Computed values

We ran HSE06 ΔSCF on r²SCAN geometries on N on O's site next to Sn on Hf's site in monoclinic HfO2 in P21/c (charge -1, on the O site with 4 Hf at 2.14 to 2.25 Å, atom: Hf with 6 O at 2.06 to 2.26 Å and 1 N at 2.19 Å, 2.2 Å from the defect) (remark: such values missed their lab check, which had only other elements; the frozen core may make Hf's shifts 10 to 20% too large) and found that its Hf 4f XPS chemical shift relative to the defect-free host is -0.66 eV.
We ran HSE06 ΔSCF on r²SCAN geometries on the Si_Hf-Va_O associate in ordered Hf₀.₅Zr₀.₅O₂ in Pc (polar orthorhombic phase, Hf and Zr in alternate (001) planes, charge -2, on the O site with 2 Hf at 2.04 to 2.13 Å and 1 Zr at 2.17 Å, atom: Hf with 6 O at 2.05 to 2.42 Å and 1 Si at 2.89 Å, 2.1 Å from the defect) (remark: such values missed their lab check, which had only other elements; the frozen core may make Hf's shifts 10 to 20% too large) and found that its Hf 4f XPS chemical shift relative to the defect-free host is -1.00 eV.
When an Y_Hf center in HfSiO₄ in I4₁/amd (charge -1, atom: Hf with 8 O at 2.09 to 2.33 Å, 3.6 Å from the defect) is calculated with HSE06 ΔSCF on r²SCAN geometries (remark: such values missed their lab check, which had only other elements; the frozen core may make Hf's shifts 10 to 20% too large), the Hf 4f XPS chemical shift relative to the defect-free host is -0.34 eV.
When a Hf atom (bonded to 1 H at 1.98 Å and 6 O at 2.03 to 2.30 Å; bonded to the added H; 5.7 Å into the amorphous HfO2 from the interface) at interstitial H (charge -1; 4.2 Å into the amorphous HfO2 from the interface) in a stack of a-HfO₂-coated a-Al₂O₃ is calculated with PBEsol ΔSCF on HSE06 geometries (remark: atoms' shifts narrowly missed their lab check; one small model of the interface; includes a wider rearrangement of the stack; the frozen core made Hf's shifts 21% too large in test molecules), the EB(Hf 4f, with defect) − EB(Hf 4f, same atom without defect) is -0.23 eV, the initial-state term of ΔEB(Hf 4f) relative to the same atom in the defect-free model is -0.13 eV and the core-hole screening contribution to the Hf 4f shift with respect to the same atom in the absence of the defect is -0.10 eV.
When a Hf atom (bonded to 6 O at 1.98 to 2.40 Å; 3.4 Å into the monoclinic HfO2(010) from the electrode's outer plane) in a stack of MIM structure with a monoclinic HfO₂(010) dielectric, TiN(001) electrodes and 3.7 × 10¹⁴ cm⁻² of excess O is calculated with LAK ΔSCF on r²SCAN geometries (remark: atoms' shifts narrowly missed their lab check; one small model of the interface; the shift's zero is unsure by a few tenths of an eV; the frozen core made Hf's shifts 21% too large in test molecules), the hafnium 4f binding energy minus its average over the monoclinic HfO₂(010) region 3 to 5.5 Å away from the metal is -0.35 eV.